Computed values

crystal	space group	system	functional	calculated VBM–CBM gap [eV]	experimental value
CaGaSiN3	Cc	-	DFT-HSE06	4.8	-
CuGaTeS	Cc	-	r2SCAN+rVV10	0.9	-
Ag₅Hg₂In₅(SO₄)₁₂	P2/m, No. 10	-	DFT-HSE06	2.7	-
Ba₂GaNbO₆	P3̄m1, No. 164	-	DFT-HSE06	4.6	-
AgCuSb₂S₄	Pmc2₁, No. 26	-	DFT-HSE06	1.6	-
GdBi11Ge12Te36	P3	-	DFT-HSE06	0.8	-
Sc₃AlO₆	R3, No. 146	-	DFT-HSE06	6.2	-
MnSbSiO8	C2221	-	DFT-HSE06	2.0	-
calcium magnesium oxide (CaMgO₂)	Pnma, No. 62	-	DFT-r2SCAN	4.1	-
TiTa₂Bi	P4/nmm, No. 129	-	DFT-r2SCAN	0.0	-
Ir3InN	Pm-3m	-	DFT-r2SCAN	0.0	-
K₂Au₂TiTe₄	P4₂/mcm, No. 132	-	DFT-HSE06	1.1	-
Cu2MgBeAl2Te4Se2	P2	-	DFT-HSE06	2.0	-
CsNbSBr₄	C2, No. 5	-	DFT-HSE06	2.6	-
PdSn4Te4	P-43m	-	r2SCAN+rVV10	0.0	-
TaNCl₂	C2/m, No. 12	-	DD-RSH-CAM with spin-orbit coupling	4.0	-
Rb₃BaIn₂Hf₂SbO₁₂	P3m1, No. 156	-	DFT-PBEsol	2.7	-
RaHfN₂	R3̄m, No. 166	-	DFT-HSE06	0.1	-
Rb₃GdSc₂O₆	P6₃22, No. 182	-	DFT-r2SCAN	3.8	-
CoSbSe	P2₁3, No. 198	-	DFT-HSE06	1.2	-
hafnium disulfide (HfS₂)	Ibam, No. 72	-	DFT-HSE06	2.0	HfS2 (P-3m1): band gap = 2.0 eV (indirect)
MgUHf22O24N16	Pm	-	r2SCANh	2.6	-
Rb₂KVSe₃S	Pnma, No. 62	-	r2SCAN+rVV10	1.6	-
zincblende gallium arsenide	F4̄3m, No. 216	-	DFT-HSE06	1.4	band gap = 1.43 eV (sphalerite, at Γ)
Pb₂ZnSeF₄	Imm2, No. 44	-	DD-r2SCANH with spin-orbit coupling	3.7	-
Cs₃SeS₄	C2/m, No. 12	-	r2SCAN+rVV10	0.5	-
Zn₅InGaO₈	P2/m, No. 10	-	DFT-HSE06	2.8	-
Hf6C4S3	P3m1	-	DFT-r2SCAN	0.0	-
CaCd₁₅Ge₁₅SiAs₃₂	P1, No. 1	-	HSEsol	0.3	-
OsPt2Sb2As2Te2	Pca21	start: HSE06	GW (G0W0@HSE06)	0.2	-
realgar (As4S4)	P21/c	-	DFT-HSE06	2.1	band gap = 2.4 eV (α-realgar)
NaGdSi₂N₄	Pca2₁, No. 29	-	DFT-HSE06	4.3	-